Calculated properties

CdMg3Te4 (P-43m); DFT-r2SCAN; min. optical phonon freq. at Γ (imag. as negative): 46.18 cm-1
1T-NiTe2 (P-3m1); DFT-r2SCAN; average DOS within approximately ±0.2 eV of the Fermi level: 0.518 states/eV per atom; Fermi velocity averaged over the Fermi surface: 5.503 10⁵ m/s; Drude plasma energy ħω_p along the c axis: 4.476 eV; direction-averaged ρλ: 15.46 10⁻¹⁶ Ω m²; ρλ perpendicular to the c-axis: 15.30 10⁻¹⁶ Ω m²; ρλ along the c-axis: 15.81 10⁻¹⁶ Ω m²
HfNi6Ti (Cmmm); r2SCAN+rVV10; calculated energy band gap: 0.0 eV
CuGaMg4 (I422); DFT-r2SCAN; heat of formation: -0.1 eV/atom
CsK2F3 (P-3m1); DFT-r2SCAN; calculated energy band gap: 6.7 eV
Cs2Pb2S2Se2Sr (C2/m); DFT-r2SCAN (remark: without LO-TO splitting); top zone-centre optical mode: 263 cm-1
AlBN2 (P3m1), under biaxial strain of -0.5% in the (0001) plane; DFT-PBEsol; cell volume per atom: 8 Å³/atom
WNi2 (Immm); HISS; min. optical phonon freq. at Γ (imag. as negative): 146.2 cm-1
Ca2GeSiN4 (I-4); PET-OMAD-S+D3(BJ) (machine-learned potential); C44: 93.48 GPa; Voigt-Reuss-Hill Poisson ratio ν_VRH: 0.287; aggregate compressional wave velocity V_P: 7.406 km s⁻¹; v_t (polycrystal): 4.045 km s⁻¹; Debye temperature Θ_D from the average sound velocity: 585.3 K
Hf3InIr6Mg2 (Immm); DFT-PBEsol (remark: without LO-TO splitting); top zone-centre optical mode: 317 cm-1
BiKNb2O6 (P4mm); DFT-PBEsol; average DOS within approximately ±0.2 eV of the Fermi level: 0.358 states/eV per atom; Voigt–Reuss–Hill shear modulus: 56.26 GPa; modulus of elasticity (Hill average): 150.4 GPa; C11: 212.2 GPa; C12: 128.9 GPa; C13: 87.74 GPa
YAu2 (I4/mmm), on the lattice of HfAu2; DFT-PBEsol; average DOS within approximately ±0.2 eV of the Fermi level: 0.327 states/eV per atom; Fermi velocity averaged over the Fermi surface: 7.002 10⁵ m/s; Voigt–Reuss–Hill shear modulus: 61.87 GPa; modulus of elasticity (Hill average): 168.6 GPa; C11: 233.3 GPa; C12: 200.0 GPa
Ir2PdSi2 (P4/mbm); DFT-HSE06; cell volume per atom: 14 Å³/atom
CuKO (I4/mmm); DFT-HSE06; calculated min. direct gap: 2.918 eV
wurtzite-derived Mg2SbN3 (Cmc21); DFT-r2SCAN; min. optical phonon freq. at Γ (imag. as negative): 139.3 cm-1; directionally averaged lattice thermal conductivity κ_L at room temperature: 42.44 W/(m K); Tr(κ_L)/3 at room temperature with zero isotopic mass variance: 44.03 W/(m K)
MgPb2S5Sn2 (R-3m); DFT (LDA); cell volume per atom: 23 Å³/atom
AuHfZn2 (F-43m); vdW-DF3-opt2; min. optical phonon freq. at Γ (imag. as negative): 115.7 cm-1
GeO6Y2Zn (R-3); DFT-HSE06; cell volume per atom: 11 Å³/atom
CrV7 (I4/mmm); r2SCAN-L; average DOS within approximately ±0.2 eV of the Fermi level: 1.642 states/eV per atom
Br3H2ISc2 (P3m1); rVV10; B_0: 34 GPa
chalcopyrite P2SiZn (I-42d), +1.5% biaxial strain parallel to (001), zero out-of-plane strain; DD-RSH-CAM; calculated min. direct gap: 1.921 eV [measured: unstrained P2SiZn (chalcopyrite, I-42d): smallest direct gap = 2.96 eV (298 K, at Gamma)]
Ba2CdH6 (Fm-3m); DFT (LDA); cell volume per atom: 14 Å³/atom
Br6Cu2Mo (R-3), under biaxial strain of +1.2% in the (0001) plane; rVV10; cell volume per atom: 27 Å³/atom
Cd2O6SrTe (R-3); DFT-PBEsol (remark: doubtful); hole eff. mass (directional harmonic avg.): 2.989 m₀